C diffusing along the Ir(111)/TiN(111) CSL interface (Ti termination), 16:13 surface unit cells, twist angle 13.9°, in-plane strain in TiN of 0.8% and 0.8% | RPBE (remark: the same calculation in r2SCAN missed its lab check; an idealized interface) | interstitial C energy relative to the most stable C site there: 0.00 eV